Computed values

compound	case	theory	remark	result
reaction Cu(hfac)(vtms)* → Cu(vtms)* + hfac* on Al-terminated θ-CuAl2(001) precovered with 21.9 Cu per nm²	1.83 nm² cell, hfac: hexafluoroacetylacetonate, vtms: vinyltrimethylsilane, SiC5H12	rev-vdW-DF2	the saddle has no imaginary mode on a rigid slab; the surface itself rearranges; counts from the reactant's rearranged layer; the layer is metastable	Cu-O distance in the transition state (breaking bond) 2.87 Å; net Bader charge on the adsorbate in the transition state -0.61 e; zero-point correction to the forward barrier 0.01 eV
Cu(acac)2 → Cu(acac) + acac (all species adsorbed on Cu(111))	acac: acetylacetonate	rev-vdW-DF2	-	Cu-O distance in the transition state (breaking bond) 2.41 Å; magnitude of the transition state's imaginary frequency (rigid slab) 49 cm-1; net Bader charge on the adsorbate in the transition state -0.84 e; zero-point correction to the forward barrier 0.02 eV